First-principles data

crystal; symmetry; system; method; remark; isotropic ⁹¹Zr hyperfine coupling a [MHz]
m-ZrO2; -; (C_O + Sc_Zr) complex, charge +1, spin 1, on the O site with 3 Zr at a mean 2.09 Å, about C1 symmetry, nucleus: Zr with 6 O at 2.04 to 2.33 Å and 1 C at 2.46 Å, 2.46 Å from the atom with the most spin; PBEsol on HSE06 geometries; "the isotropic part is numerically unsure by about 3 MHz; the isotropic part lacks core polarization"; -26.2
ZrHfO4; No. 7; S_O, polar orthorhombic phase, Hf and Zr in alternate (001) planes, charge -1, spin 1/2, on the O site with 1 Hf and 2 Zr at a mean 2.11 Å, about C1 symmetry, nucleus: Zr with 7 O at 2.01 to 2.34 Å, 3.83 Å from the atom with the most spin; DD-PBE0 on HSE06 geometries; "hardly checked against measurements for such a metal; much of the isotropic part may be the PAW potential's error; the isotropic part is numerically unsure by about 3 MHz; the orbital term is left out, and may be large; the isotropic part lacks core polarization"; 4.88